crystal  symmetry  case  functional  computed band gap [eV]
Ca2MgZn3O6  R3  -2% biaxial strain in the (0001) plane  HSE06@PBE  3.4